Calculated properties

Within r²SCAN, face-centered cubic Li is found to have a net spin moment of 0.00 μB per atom.
Within PBE, AgY2MnO6 in P21/c is found to have a net spin moment of 0.20 μB per atom.
Within r²SCAN, NiLi₂F₆ in P4₂/mnm is found to have a net spin moment of 0.00 μB per atom.
Within PBE, Cs2S3 in Cmc21 is found to have a net spin moment of 0.00 μB per atom.
LaTeBr in P4/nmm was studied in r2SCAN+rVV10, where its net spin moment equals 0.00 μB per atom.
Within r²SCAN, VHgAgO₄ in Cmcm is found to have a net spin moment of 0.00 μB per atom.
Within r2SCAN+rVV10, Rb₂I₃Br₃ in P2₁/m is found to have a net spin moment of 0.00 μB per atom.
Within PBE, Gd₈C₃S₆ in P3̄1m is found to have a net spin moment of 1.65 μB per atom.
Within HSE06, Ba2ZnF6 in Fm-3m is found to have a net spin moment of 0.00 μB per atom.
Sn₂Pt₂Sc in P6₃/mmc was studied in r²SCAN, where its net spin moment equals 0.00 μB per atom.
CuBa₂O₂Cl in P6₃mc was studied in r2SCAN+rVV10, where its net spin moment equals 0.00 μB per atom.
SnCdRb₂O₄ in I4̄ was studied in r²SCAN, where its net spin moment equals 0.00 μB per atom.
Within PBE, CoTaTi in Fddd is found to have a net spin moment of 0.00 μB per atom.
BiTlCs₂Br₆ in Fm3̄m was studied in r2SCAN+rVV10, where its net spin moment equals 0.00 μB per atom.
Within r²SCAN, KH2PO4 in Fdd2 is found to have a net spin moment of 0.00 μB per atom.
Within r²SCAN, Zn₄Cu₂Zr₃ in I4₁/amd is found to have a net spin moment of 0.39 μB per atom.
SbOF in Aem2 was studied in PBE, where its net spin moment equals 0.00 μB per atom.
LaRbO₂ in R3̄m was studied in r2SCAN+rVV10, where its net spin moment equals 0.00 μB per atom.
Rb2Ga2SeS3 in Cm was studied in r2SCAN+rVV10, where its net spin moment equals 0.00 μB per atom.
PtLa₂Si₃ in Pmma was studied in r²SCAN, where its net spin moment equals 0.00 μB per atom.
NbTi₂HfGe in I4/mmm was studied in r²SCAN, where its net spin moment equals 0.33 μB per atom.
Within r²SCAN, CuLiS in P4/nmm is found to have a net spin moment of 0.00 μB per atom.
Within r2SCAN+U, CrCs₂Cl₆ in I4/mmm (remark: the magnetic order is undecided) is found to have a net spin moment of 0.00 μB per atom.
Within LDA, ScKCs₂Cl₆ in Fm3̄m is found to have a net spin moment of 0.00 μB per atom.
FeNa₃O₂ in Ibam was studied in r²SCAN, where its net spin moment equals 0.00 μB per atom.
TlBr in P2₁2₁2₁ was studied in r2SCAN+rVV10, where its net spin moment equals 0.00 μB per atom.
Within PBE, Co₅CrGe₂ in P4/mmm is found to have a net spin moment of 1.00 μB per atom.
Within r²SCAN, Au₄Dy₃Pr₂ in P6₃/mcm (remark: 4f moments left out) is found to have a net spin moment of 0.00 μB per atom.
CrWCl6 in Pmma was studied in r2SCAN+U+rVV10, where its net spin moment equals 0.00 μB per atom.
Co₂YB₆ in C2/m was studied in PBE, where its net spin moment equals 0.00 μB per atom.
Ti2WAl in P4/mmm was studied in r²SCAN, where its net spin moment equals 0.00 μB per atom.
Within PBE, vacancy-ordered double perovskite PdCs₂I₆ is found to have a net spin moment of 0.00 μB per atom.